First-principles data

Crystal; Symmetry; Case; Method; Remark; Result
Sr₂CaMgCl₈; Cmmm, No. 65; (100) plane strained biaxially by +2%; MACE-MPA-0 (machine-learned potential); -; "energy relative to the unstrained cell 4.449 meV/atom; mean in-plane stress, positive in tension 1.140 GPa"
Ge6Se5Te; C2/m; -3% biaxial strain in the (010) plane; MACE-MPA-0 (machine-learned potential); -; "energy relative to the unstrained cell 8.702 meV/atom; mean in-plane stress, positive in tension -2.268 GPa"
SnGe4Se5; Immm; +2% uniaxial strain along [001]; PBEsol; -; "energy relative to the unstrained cell 2.285 meV/atom; uniaxial stress, positive in tension 1.667 GPa"
YGe₂TaO₈; I-4m2, No. 119; +1.5% [001] uniaxial strain; CHGNet 0.3.0 (machine-learned potential); -; "energy relative to the unstrained cell 2.412 meV/atom; uniaxial stress, positive in tension 4.200 GPa"
RbCuWO₄; I-4, No. 82; (001) plane strained biaxially by +3%; r2SCAN; -; "energy relative to the unstrained cell 4.581 meV/atom; mean in-plane stress, positive in tension 1.394 GPa"
BaSrO₂; P-6m2, No. 187; +1% [11-20] uniaxial strain; PBEsol; -; "energy relative to the unstrained cell 0.494 meV/atom; uniaxial stress, positive in tension 0.949 GPa"
InGa₃PSb₃; Amm2, No. 38; (100) plane strained biaxially by +3%; r2SCAN; -; "energy relative to the unstrained cell 17.85 meV/atom; mean in-plane stress, positive in tension 3.276 GPa"
MgCdGe; F-43m, No. 216; +2.25% [111] uniaxial strain; r2SCAN+D3(BJ)-ATM+SOC; -; "energy relative to the unstrained cell 3.295 meV/atom; uniaxial stress, positive in tension 2.162 GPa"
Sc₂Bi₂TeSe; P4mm, No. 99; (100) plane strained biaxially by +1%; PET-OMAD-S (machine-learned potential); -; "energy relative to the unstrained cell 1.288 meV/atom; mean in-plane stress, positive in tension 0.807 GPa"
Sn5S7; P-3m1; -1.6% biaxial strain in the (0001) plane; r2SCAN+rVV10; doubtful; energy relative to the unstrained cell 4.108 meV/atom
Cu₄Zr₂Te₅S; Cm, No. 8; (001) plane strained biaxially by +1.5%; PET-OMAD-S (machine-learned potential); -; "energy relative to the unstrained cell 3.001 meV/atom; mean in-plane stress, positive in tension 1.327 GPa"
Zn₇HgSe₇Te; P3m1, No. 156; +2% [0001] uniaxial strain; Stillinger-Weber (force field); -; "energy relative to the unstrained cell 2.368 meV/atom; uniaxial stress, positive in tension 1.602 GPa"